Calculations on a platinum substitutional adjacent to an arsenic substitutional in Si (in its lowest form at each charge) with DD-r2SCAN (remark: the spin is unsure) yield a (0/−) defect level above the top of the valence band of 1.02 eV, a rate of change with pressure of E_T − E_V for the (0/-1) level of 0 meV/GPa and a d[E_C − ε(0/-1)]/dP of -17 meV/GPa.

Calculations on iridium (100) surface, bare before adsorption, with 3.4 × 10¹⁴ I atoms/cm² adsorbed (1.18 nm² cell) with r2SCAN+rVV10 yield a mean atoms-in-molecules (AIM) charge by Bader partitioning for added I with Ir coordination number 4 of 0.04 e and a mean I-Ir bond distance for added I coordinated to 4 Ir of 2.730 Å.

Calculations on polar orthorhombic (Pca21) ZrO₂ with Nd on 6.25% of the cation sites and compensating vacancies on 1.56% of the O sites ((111) film at 0% biaxial strain, one quasi-random Zr30Nd2O63 cell, uniform polarization reversal through the tetragonal structure) with r2SCAN+rVV10 yield an anion switching displacement relative to the cations (mean) of 0.522 Å and an anion effective charge Z_eff averaged over its displacement of -1.97 e.

Calculations on atomic H adsorbed on bare diamond(100), with symmetric dimers (2×1) (coverage 0.99 per nm²) with ωB97M-V//r2SCAN+rVV10 (remark: the same calculation in r2SCAN+rVV10 missed its lab check) yield an adsorption energy E_ads, with ½ E(H₂) as the adsorbate reference of -1.72 eV.

With HSE06 on r2SCAN geometries, we obtain for a Ga atom (bonded to 4 O; 3.65 Å from the defect) at an O vacancy (charge +2; the missing O was bonded to 2 Ga and 2 Zn; nearest metals Ga at 2.2 Å, Zn at 2.4 Å, Zn at 2.5 Å, Ga at 2.6 Å and Ga at 3.2 Å) in amorphous Ga-Zn oxide (Ga:Zn = 1:1) (remark: such values missed their lab check; a learned potential made the glass) a ⁷¹Ga quadrupole coupling C_Q (eQV_zz/h) of -13.2 MHz.

With RPBE, we obtain for a single Ag adatom on two layers of pseudomorphic Ag on Ru(0001) (remark: not checked against measurements; a lower route may have been missed; a lower site may have been missed; the adatom is metastable, as it's lower once it enters or rearranges the surface; it may sink or react before it hops; the added element's arrangement is assumed) a lowest hopping diffusion barrier of 0.247 eV and a surface exchange barrier of 0.632 eV.

With DFT-HSE06, we obtain for a lutetium-on-hafnium substitution adjacent to a lutetium-on-hafnium substitution in monoclinic HfO₂ in P2₁/c, #14 (net spin 1 μB at charge -1 and 0 μB at charge -2, in a metastable form at charge -1) (remark: one charge is never the lowest (negative U); the pair isn't bound at some charges; the host also self-traps holes; from an extrapolated curve; such barriers missed their lab check, and real ones can be far lower) a ΔE_b for hole capture, q = -2 (classical, from potential energy curves along the configuration coordinate) of 0.02 eV and a Marcus-theory energy barrier to hole capture, initial charge -2 of 0.04 eV.

Calculations on the recoil ejection of O from the surface of initially bare Al(111), then modified (added O: 4.8 per nm²) (kick along the outward normal to the O atom, which has 3 O-Al bonds to the surface and lies 0.01 Å below the highest atom, 0.83 nm² cell at 0 K) with RPBE on r2SCAN geometries (remark: the same calculation in r2SCAN missed its lab check on differences between elements' cohesive energies; may be of another electronic state than r2SCAN's) yield an energy cost of removing a neutral oxygen atom with all atomic positions fixed of 7.21 eV.